First-principles data

Q: What does r2SCAN+D3(BJ)-ATM give for the (110) surface of MgY2Sc (P4mm) (12.4 Å film)?
A: The surface energy is 1.15 J/m².

Q: What does HISS give for the tetragonal Co3Al2Si (110) surface (No. 123) (t_film = 3.9 Å) (remark: doubtful: it includes the strain energy of another functional's geometry)?
A: The surface energy is 1.44 J/m².

Q: What does r2SCAN+SOC give for the rhombohedral CoNiCu2 (11-20) surface (No. 166) (t_film = 3.7 Å) (remark: doubtful: it includes the strain energy of another functional's geometry)?
A: The surface energy is 2.16 J/m².

Task: estimate the PBEsol result for the orthorhombic GeSiCSn (010) surface (No. 25) (t_film = 9.4 Å).
Answer: surface energy 1.12 J/m²

Q: What does r2SCAN+SOC give for the (11-20) surface of ZrTa3Al2C2 (P3m1) (4.7 Å film) (remark: doubtful: it includes the strain energy of another functional's geometry)?
A: The surface energy is 2.63 J/m².

Task: estimate the SOGGA result for the (010) surface of TiVO4 (Imm2) (5.6 Å film) (remark: doubtful: it includes the strain energy of another functional's geometry).
Answer: surface energy 0.66 J/m²

Q: What does r2SCAN give for the (110) surface of Pb5S3Se2 (I4/mmm) (6.0 Å film)?
A: The surface energy is 0.15 J/m².

Task: estimate the PBEsol result for the cubic tellurium (311) surface (No. 221) (t_film = 10.5 Å) (remark: doubtful: the cells may differ in a second way, such as a distortion that only some of them made, so their differences needn't come from the stated change).
Answer: surface energy 0.28 J/m²

Q: What does PET-OMat-S (machine-learned potential) give for the (110) surface of Hg2SeTe (Pmn21) (8.0 Å film)?
A: The surface energy is 0.17 J/m².

Q: What does HSE06 give for the tetragonal FrNaH2 (100) surface (No. 129) (t_film = 9.0 Å)?
A: The surface energy is 0.20 J/m².

Q: What does TM give for the orthorhombic BaCa3Ge2 (010) surface (No. 26) (t_film = 9.0 Å) (remark: doubtful: it includes the strain energy of another functional's geometry)?
A: The surface energy is 0.76 J/m².

Q: What does vdW-DF-cx give for the hexagonal MgYZn (10-10) surface (No. 189) (t_film = 6.4 Å) (remark: doubtful: it includes the strain energy of another functional's geometry)?
A: The surface energy is 1.59 J/m².

Q: What does HSE06 give for the (11-20) surface of CaAlAsO (P63mc) (7.8 Å film)?
A: The surface energy is 0.82 J/m².

Q: What does PBEsol give for the orthorhombic rubidium metavanadate (010) surface (No. 57) (t_film = 17.0 Å)?
A: The surface energy is 0.22 J/m².

Task: estimate the PBEsol result for the (10-10) surface of HfZr2 (P6/mmm) (12.9 Å film).
Answer: surface energy 2.14 J/m²

Q: What does HSE06 give for the tetragonal YGe (001) surface (No. 141) (t_film = 5.3 Å) (remark: doubtful: it includes the strain energy of another functional's geometry)?
A: The surface energy is 0.97 J/m².

Q: What does PBEsol give for the tetragonal Ir2Rh (001) surface (No. 141) (t_film = 22.9 Å)?
A: The surface energy is 3.10 J/m².

Q: What does r2SCAN give for the tetragonal SrRuPF (100) surface (No. 129) (t_film = 10.0 Å)?
A: The surface energy is 1.31 J/m².

Task: estimate the r2SCAN+SOC result for the tetragonal molybdenum monophosphide (110) surface (No. 109) (t_film = 7.9 Å).
Answer: surface energy 2.03 J/m²

Q: What does r2SCAN+D3(BJ)-ATM give for the tetragonal MgIn2Po4 (101) surface (No. 121) (t_film = 5.7 Å) (remark: doubtful: it includes the strain energy of another functional's geometry)?
A: The surface energy is 0.32 J/m².

Q: What does r2SCAN give for the orthorhombic CsCu5Se3 (100) surface (No. 51) (t_film = 9.9 Å)?
A: The surface energy is 0.44 J/m².

Task: estimate the r2SCAN result for the (100) surface of K2HOBr (P21/m) (19.0 Å film).
Answer: surface energy 0.22 J/m²

Q: What does TM give for the cubic Rb2LiAlH6 (110) surface (No. 225) (t_film = 11.3 Å) (remark: doubtful: it includes the strain energy of another functional's geometry)?
A: The surface energy is 0.47 J/m².

Task: estimate the PET-OMat-S (machine-learned potential) result for the (110) surface of YAg2In (Fm-3m) (7.3 Å film).
Answer: surface energy 0.90 J/m²

Q: What does PBEsol give for the rhombohedral MnFe3Co3 (11-20) surface (No. 160) (t_film = 6.1 Å) (remark: doubtful)?
A: The surface energy is 3.03 J/m².

Task: estimate the PBEsol result for the trigonal MgYAu2Zn2 (11-20) surface (No. 164) (t_film = 6.7 Å).
Answer: surface energy 1.30 J/m²

Task: estimate the sX-LDA result for the (100) surface of RbSrCl2Br (P4/mbm) (11.4 Å film) (remark: doubtful: it includes the strain energy of another functional's geometry).
Answer: surface energy 0.28 J/m²

Task: estimate the PET-OMat-S (machine-learned potential) result for the (11-20) surface of CsTlZn2Sb2 (P-3m1) (11.3 Å film).
Answer: surface energy 0.24 J/m²

Q: What does vdW-DF-C09 give for the (001) surface of Ti4VN4 (I4/m) (8.4 Å film) (remark: doubtful: it includes the strain energy of another functional's geometry)?
A: The surface energy is 2.11 J/m².

Task: estimate the r2SCAN+rVV10 result for the tetragonal Y5Ru4Ni (101) surface (No. 123) (t_film = 13.2 Å).
Answer: surface energy 2.17 J/m²

Q: What does LDA give for the tetragonal YNiZnSi2 (100) surface (No. 119) (t_film = 3.9 Å) (remark: doubtful: it includes the strain energy of another functional's geometry)?
A: The surface energy is 1.93 J/m².

Task: estimate the PBEsol+SOC result for the tetragonal CeCuOTe (100) surface (No. 129) (t_film = 8.1 Å).
Answer: surface energy 0.71 J/m²